AlRu [Pm-3m], freestanding 1.9-nm-thick (110)-oriented thin film, 9 layers of atoms, upper face decorated with ordered hydrogen adatoms at an areal density of 7.9 nm⁻²
functional: r²SCAN
remark: not checked against measurements; for the clean film: magnetic here, unlike the bulk, perhaps spuriously
adsorption energy per H atom (against ½ H2, negative if bound, without zero-point energy): -0.78 eV

Rh [Fm-3m], free-standing 0.67 nm thick (110) film, 5 atomic layers, with 9.8 H atoms/nm² adsorbed in an ordered layer on the top face
functional: PBEsol on rescaled r2SCAN geometries
remark: not checked against measurements
adsorption energy per H atom (against ½ H2, negative if bound, without zero-point energy): -0.64 eV

CoSi [P213], freestanding 0.66-nm-thick (100)-oriented thin film, 12-atomic-layer slab, both surfaces Co/Si-terminated and cut 0.87 Å above the next Co/Si layer, ordered H adlayer on the top surface at 5.2 atoms/nm²
functional: r²SCAN
remark: not checked against measurements; magnetic here, unlike the bulk, perhaps spuriously
adsorption energy per H atom (against ½ H2, negative if bound, without zero-point energy): -0.32 eV

NbAs [I41md], freestanding 1.77-nm-thick (001)-oriented thin film, asymmetric slab of 12 atomic layers, ordered H adlayer (8.3 atoms/nm²) on the Nb-terminated top surface
functional: r²SCAN
remark: not checked against measurements; magnetic here, unlike the bulk, perhaps spuriously
adsorption energy per H atom (against ½ H2, negative if bound, without zero-point energy): -0.70 eV

NiAl [Pm-3m], free-standing 1.82 nm thick (110) film, 9 atomic layers, with 8.6 H atoms/nm² adsorbed in an ordered layer on the top face
functional: PBEsol on rescaled r2SCAN geometries
remark: not checked against measurements
adsorption energy per H atom (against ½ H2, negative if bound, without zero-point energy): -0.50 eV

CoSi2 [Fm-3m], freestanding 0.75-nm-thick (110)-oriented thin film, 4 layers of atoms, upper face decorated with ordered hydrogen adatoms at an areal density of 5 nm⁻²
functional: RPBE on rescaled r2SCAN geometries
remark: not checked against measurements
adsorption energy per H atom (against ½ H2, negative if bound, without zero-point energy): -0.17 eV

Al2Cu [I4/mcm], freestanding 1.84-nm-thick (110)-oriented thin film, ordered hydrogen adsorption at 4.9 atoms/nm² on the upper face of a slab of 17 atomic planes, each side ending in Al initially 1.35 Å from the Al plane beneath
functional: PBEsol on rescaled r2SCAN geometries
remark: not checked against measurements
adsorption energy per H atom (against ½ H2, negative if bound, without zero-point energy): -0.36 eV

ScAl3 [Pm-3m], freestanding 0.71-nm-thick (111)-oriented thin film, 3 layers of atoms, upper face decorated with ordered hydrogen adatoms at an areal density of 3.5 nm⁻²
functional: r²SCAN
remark: not checked against measurements
adsorption energy per H atom (against ½ H2, negative if bound, without zero-point energy): -0.44 eV